{"compound": "V2Mn", "space_group": "#164", "system": "(0001) face, 13.0 Å thin film", "method": "LDA", "remark": "doubtful", "work function [eV]": 3.97}
{"compound": "BaMg2", "system": "(10-10) film, about 11 Å thick, with In for the outermost Mg", "method": "r2SCAN", "work function [eV]": 2.41}
{"compound": "CuPbO2", "space_group": "#99", "system": "two-dimensional crystal, 4 ML", "method": "LDA", "remark": "doubtful", "work function [eV]": 6.17}
{"compound": "CoAg", "space_group": "#166", "system": "(11-20) face, 9.5 Å thin film", "method": "revPBE", "work function [eV]": 3.73}
{"compound": "L12 Fe3Pt", "space_group": "Pm-3m", "system": "(111) surface, 8.6 Å film", "method": "PBE", "work function [eV]": 4.82}
{"compound": "Ga3AlN4", "space_group": "#12", "system": "(010) face, 6.0 Å thin film", "observed": "Al0.25Ga0.75N (alloy, P63mc): work function = 3.2 eV (film, (0001) face, Si-doped n-type, Al/Ga-polarity, 20 nm strained on GaN, cleaned surface, UPS)", "method": "PBE", "remark": "doubtful", "work function [eV]": 4.78}
{"compound": "fluorite-type LuH2", "space_group": "Fm-3m", "system": "(111) surface, 5.8 Å film", "method": "PBE+D3", "work function [eV]": 2.89}
{"compound": "TiMo3Te8", "space_group": "#6", "system": "two-dimensional crystal, 2 ML", "method": "r2SCAN+rVV10", "remark": "doubtful", "work function [eV]": 5.07}
{"compound": "In2SbI", "system": "Se on the I site (Se_I) in a sheet, 25% Se substitution", "method": "revTPSS", "remark": "doubtful", "work function [eV]": 4.70}
{"compound": "ScVGe2", "space_group": "#31", "system": "(100) face, 5.6 Å thin film", "method": "TPSS", "work function [eV]": 3.71}
{"compound": "TiNbSi2", "space_group": "#71", "system": "(010) face, 4.5 Å thin film", "method": "vdW-DF2", "work function [eV]": 3.61}
{"compound": "TiNb2CN2", "space_group": "#107", "system": "(110) face, 6.6 Å thin film", "method": "PBE", "work function [eV]": 3.13}
{"compound": "RuNiAl2", "system": "(110) film, about 10 Å thick, with Ge for the outermost Al", "method": "LDA", "work function [eV]": 4.98}
{"compound": "MoCrC2", "space_group": "#164", "system": "(10-10) face, 7.3 Å thin film", "method": "PBEsol", "remark": "doubtful", "work function [eV]": 4.68}
{"compound": "PtTe", "space_group": "#166", "system": "(10-11) face, 13.5 Å thin film", "method": "PBE", "work function [eV]": 4.63}
{"compound": "AlSb", "space_group": "#119", "system": "(100) face, 8.2 Å thin film", "observed": "AlSb (zincblende, F-43m): work function = 4.86 eV", "method": "r2SCAN", "work function [eV]": 4.46}
{"compound": "WMoSi4", "system": "(100)-oriented film, ~8 Å thick ({001} of the parent tetragonal lattice), outermost Si replaced by Al", "method": "PBE+SOC", "work function [eV]": 3.29}
{"compound": "Ag", "system": "(0001)-oriented film, roughly 7 Å in thickness, outermost Ag sites occupied by Au", "method": "PBE", "work function [eV]": 4.90}
{"compound": "Ru2FePb", "space_group": "#225", "system": "(110) face, 11.0 Å thin film", "method": "r2SCAN", "remark": "doubtful", "work function [eV]": 4.31}
{"compound": "hcp Ru", "space_group": "P63/mmc", "system": "(0001) surface, 10.7 Å film", "observed": "work function = 5.4 eV (hcp, single crystal, (0001) face)", "method": "r2SCAN", "work function [eV]": 4.92}
{"compound": "PtNi3Al4", "space_group": "P4/mmm", "system": "(110) surface, 6.1 Å film", "method": "PBEsol", "work function [eV]": 4.85}
{"compound": "Pd2Ni3", "space_group": "#12", "system": "(100) face, 11.2 Å thin film", "method": "PBE", "work function [eV]": 4.84}
{"compound": "MgCdZn2O4", "space_group": "#38", "system": "(010) face, 7.9 Å thin film", "method": "LDA", "work function [eV]": 5.79}
{"compound": "IrPtGeSi", "space_group": "#11", "system": "(010) face, 7.2 Å thin film", "method": "LDA", "work function [eV]": 5.05}